Calculated properties

r2SCAN+U run on Ti3O5 (space group P2/c), (100) surface, ending in O over Ti and O, from the bulk band edges finished: ionization potential = 4.16 eV
HSE run on KAlTe2 (space group I4/mcm), (100) surface, ending in Te over KAl, from the bulk band edges finished: ionization potential = 5.88 eV
r²SCAN run on NiAs-type baria (space group P6₃/mmc), (101̄2) facet, top layer Ba, then 2 O, from the bulk band edges finished: ionization potential = 3.30 eV [measured: BaO (Fm-3m): ionisation energy = 5 eV (photoemission threshold)]
r²SCAN run on Cu2V2O7 (space group P-1), (001) surface, ending in half a plane of Cu over O, 2 O and V, from the bulk band edges finished: ionization potential = 6.95 eV
HSE run on pentafluorophosphorane (space group I4/m), (110) facet, top layer F, then F and PF, from the bulk band edges finished: ionization potential = 11.81 eV
HSE run on copper indium gallium selenide Cu₃In₂GaSe₆ (space group C2), (001) facet, top layer Se, then CuIn, from the bulk band edges finished: ionization potential = 5.58 eV
r2SCAN+rVV10 run on Al2TeS2 (space group I41md), (100) surface, ending in Al over S and Al2Te2S2, from the bulk band edges finished: ionization potential = 5.33 eV
HSE run on scandium aluminum oxide Sc₃AlO₆ (space group R3̄), (112̄0) facet, top layer half a layer of Sc, then O, from the bulk band edges finished: ionization potential = 5.13 eV
HSE run on Ba₂Cu(BO₃)₂ (space group C2/m), (001) facet, top layer Ba, then 2 O, from the bulk band edges finished: ionization potential = 4.78 eV
HSE run on Sr₂CuFeO₃S (space group P4/nmm), (001) facet, top layer O, then Sr, from the bulk band edges finished: ionization potential = 3.41 eV
HSE run on RbCd(CO₃)F (space group P6̄m2), (0001) facet, top layer half a layer of RbF, then CdCO₃, from the bulk band edges finished: ionization potential = 5.79 eV
r²SCAN run on wurtzite-stannite Cu2ZnGeS4 (space group Pmn21), (010) surface, ending in Cu2S2 over ZnGeS2, from the bulk band edges finished: ionization potential = 5.06 eV
HSE run on Cu₂CdGeSe₃S (space group Cm), (001) facet, top layer half a layer of Cu, then 2 Se, from the bulk band edges finished: ionization potential = 5.17 eV
r2SCAN+U run on SrMoSiO₅ (space group C2/c), (111̄) facet, top layer Sr, then O, from the bulk band edges finished: ionization potential = 3.75 eV
HSE run on perovskite TmVO₃, (121) facet, top layer 2 O, then 2 O and O, from the bulk band edges (remark: 4f levels left out) finished: ionization potential = 5.55 eV
r2SCAN+rVV10 run on CeTeCl (space group Pnma), (100) facet, top layer Te, then Cl, from the bulk band edges finished: ionization potential = 5.70 eV
r²SCAN run on willemite-type zinc orthogermanate, (101̄1) facet, top layer O (out of ZnO), then Zn, Zn, O, Ge, 2 O and O, from the bulk band edges finished: ionization potential = 7.84 eV
HSE run on magnesium mercury cadmium selenide MgHg₂CdSe₄ (space group I4̄2m), (001) facet, top layer half a layer of Hg, then 2 Se, from the bulk band edges finished: ionization potential = 6.04 eV
r2SCAN+rVV10 run on Cd4Te3Se (space group Pmm2), (010) surface, ending in CdTe over CdTe and CdSe, from the bulk band edges finished: ionization potential = 5.49 eV
r2SCAN+U run on nickel orthotitanate (space group Fd3̄m), (110) facet, top layer half a layer of NiO₂, then NiTiO₂, from the bulk band edges finished: ionization potential = 6.44 eV
r²SCAN run on calcium tin oxide Ca₃Sn₂O₇ (space group Cmc2₁), (010) facet, top layer 4 O, then 3 O, from the bulk band edges finished: ionization potential = 6.48 eV
HSE run on barium terbium niobium oxide Ba₂TbNbO₆ (space group I4/m), (001) facet, top layer TbNbO₄, then O, from the bulk band edges (remark: 4f levels left out) finished: ionization potential = 6.19 eV
HSE run on gudmundite (FeSbS), (010) facet, top layer SbS, then Fe, from the bulk band edges finished: ionization potential = 5.29 eV
HSE run on praseodymium holmium sulfide PrHo₃S₆ (space group P2₁/m), (100) facet, top layer S, then Ho, from the bulk band edges (remark: 4f levels left out) finished: ionization potential = 5.67 eV